Calculated properties

Calculations on an In atom (neighbours O at 2.06, 2.06, 2.08 and 2.12 Å; nearest metal Zn at 3.17 Å; 3.74 Å from the defect) at an O vacancy (charge +1; the missing O was bonded to 1 In, 1 Ga and 1 Zn; nearest metals Ga at 1.5 Å, Zn at 2.0 Å, In at 2.4 Å, Zn at 3.0 Å and In at 3.6 Å) in low-density amorphous InGaZnO4 (5.24 g/cm³) with HSE06 on r²SCAN geometries (remark: not checked against measurements; a learned potential made the glass; this method's Ga and In couplings were 30 to 70% too small in two measured radicals; the isotropic part lacks core polarization; this form is never the stable one in HSE06) yield an isotropic ¹¹⁵In hyperfine coupling of 83.0 MHz, a principal ¹¹⁵In hyperfine value (smallest in size) of 80.0 MHz, a principal ¹¹⁵In hyperfine value (middle in size) of 80.0 MHz and a principal ¹¹⁵In hyperfine value (largest in size) of 89.0 MHz.